{"compound": "CH3O adsorbed on Mo(110) precovered with 2.3 acac per nm²", "system": "1.75 nm² cell, acac: acetylacetonate", "method": "RPBE//rev-vdW-DF2", "remark": "the same calculation in rev-vdW-DF2 missed its lab check on clean surfaces; the layer has a lower arrangement that the search missed; the clean surface's cell may differ in width", "ΔΔE_ads vs. clean surface (positive = weaker binding) [eV]": 0.44}
{"compound": "HCHO adsorbed on Ru(0001) precovered with 1.3 dmpd per nm²", "system": "1.59 nm² cell, dmpd: 2,4-dimethylpentadienyl", "method": "optB88-vdW//rev-vdW-DF2", "remark": "the same calculation in rev-vdW-DF2 missed its lab check on clean surfaces; the clean surface's cell may differ in width", "ΔΔE_ads vs. clean surface (positive = weaker binding) [eV]": -0.13}
{"compound": "CH₃OH(ads) on Ir(211) precovered with cyclopentadienyl (Cp) groups at 1.6 per nm²", "system": "in-plane cell area 1.82 nm²", "method": "r2SCAN+rVV10//rev-vdW-DF2", "remark": "the same calculation in rev-vdW-DF2 missed its lab check on clean surfaces; the clean surface's cell may differ in width", "ΔΔE_ads vs. clean surface (positive = weaker binding) [eV]": 0.14}